Computed values

* non-crystalline InGaZnO$_{4}$ formed by cooling at 3 kelvin per picosecond, Zn atom (bonded to 5 O; 2.61 Å from the defect) at interstitial H (charge -1; as a hydroxyl; nearest metals Ga at 2.2 Å, In at 2.5 Å, Zn at 2.6 Å, Ga at 2.7 Å and Ga at 2.8 Å): r²SCAN (remark: such values missed their lab check; a learned potential made the glass; it may ionize in a larger cell; metals trap two of the electrons, and in HSE06 such forms are almost never as stable as charge +1; includes a lasting rearrangement of the glass) ⁶⁷Zn NQCC (C_Q) -25.7 MHz, asymmetry parameter of the nuclear quadrupole interaction 0.27